compound; case; functional; remark; force on the incident particle [eV/Å]; separation between the projectile and its nearest Cu neighbour [Å]; signed depth of the projectile from the uppermost host atom (positive downward) [Å]
bare Cu(111); one impact of a neutral 5 eV Cl atom, incident along the normal, on a line that passes 0.71 Å from Cu at the top and 1.90 Å from Cu at the top, slab at 0 K, at the moment of the greatest force on the projectile; r2SCAN molecular dynamics; one trajectory, not a mean; 24.7; 1.60; -1.36